First-principles data

r2SCAN predicts that a Zn atom (bonded to 5 O; to 4 O without the defect; 3.97 Å from the defect) at an O vacancy (charge 0; the missing O was bonded to 1 In, 1 Ga and 1 Zn; nearest metals Ga at 1.6 Å, Zn at 1.8 Å, In at 2.5 Å, Zn at 3.2 Å and Ga at 3.3 Å) in amorphous InGaZnO_x (In/Ga/Zn molar ratio 1/2/1) (remark: such values missed their lab check; a learned potential made the glass) has a quadrupole coupling C_Q of ⁶⁷Zn of -20.5 MHz and a field-gradient asymmetry η of 0.88.
r²SCAN-D4//ωB97X-D3(BJ) gives gaseous Rh(GeH2Cl)Cl2 an energy of the singlet relative to the triplet of 17.5 kJ/mol.
r²SCAN+rVV10//rev-vdW-DF2 predicts that the loss of one H atom from adsorbed CH₃CH(CH₃)OH to the Ru(0001) surface, leaving CH₃CH(CH₂)OH* and H*, at a CH₂CHCH₂ precoverage of 2.9 per nm² (1.02 nm² cell) (remark: the same calculation in rev-vdW-DF2 missed its lab check on clean surfaces' barriers; it binds differently on the clean surface) has an energy of the transition state less that on the clean surface, both relative to the gas of 0.44 eV.
r2SCAN gives an O atom (bonded to 2 Ga and 1 Zn at 1.84 to 2.13 Å) in non-crystalline InGaZnO₄ formed by cooling at 3 kelvin per picosecond (defect-free, quenched sample 6) (remark: such values missed their lab check; a learned potential made the glass; the sign means little, as η is near 1) a quadrupole coupling C_Q of ¹⁷O of -5.32 MHz and a field-gradient asymmetry η of 0.93.
r2SCAN predicts that a complex of Si-site vanadium and a C self-interstitial in 4H-SiC (4H polytype, charge +2, Cs symmetry, atom: the defect's C, with 2 C and 1 V as neighbours) (remark: further local modes may be missing) has an on-site force constant (stiffest axis, with all other atoms held) of 55.8 eV/Å², an on-site force constant (middle axis, with all other atoms held) of 24.7 eV/Å² and an on-site force constant (softest axis, with all other atoms held) of 7.18 eV/Å².
HSE06 on r²SCAN+rVV10 geometries gives wurtzite GaN with Zn on 16.7% of the cation sites and Hf on 16.7% of the cation sites ((0001) film at -2% biaxial strain, one quasi-random Ga32Zn8Hf8N48 cell, lowest unconstrained path found for polarization reversal in 48 formula units) a calculated band gap (at the transition state) of 2.65 eV.
TASK on r²SCAN geometries gives Mn-doped 3C-SiC (F-43m) with 3.12% of the C sites substituted (1.5×10²¹ cm⁻³) (periodic array of neutral dopants, at the undoped r2SCAN lattice, site symmetry m, no spin-orbit coupling) (remark: not checked against measurements; another form is close in energy, and other methods may prefer it) a calculated mean energy of the second-lowest minority-spin Mn d level in the gap (above the valence band edge) of 1.67 eV, a calculated bottom of the second-lowest minority-spin Mn d level in the gap (above the valence band edge) of 1.30 eV, a calculated top of the second-lowest minority-spin Mn d level in the gap (above the valence band edge) of 1.98 eV, a filling of the second-lowest minority-spin Mn d level in the gap of 100 % and a share on Mn of the second-lowest minority-spin Mn d level in the gap of 64 %.
r2SCAN gives a Zn atom (bonded to 4 O; 3.77 Å from the defect) at an O vacancy (charge 0; the missing O was bonded to 1 In and 2 Ga; nearest metals Ga at 1.8 Å, In at 1.8 Å, Ga at 2.6 Å, Ga at 3.3 Å and Ga at 3.3 Å) in amorphous InGaZnO_x (In/Ga/Zn molar ratio 1/4/1) (remark: not checked against measurements; a learned potential made the glass; with the core hole its sign may differ) an initial-state Zn 1s binding-energy shift (relative to its element's mean in the defect-free film) of 0.26 eV and an initial-state Zn 1s binding-energy shift (relative to the same atom without the defect) of 0.08 eV.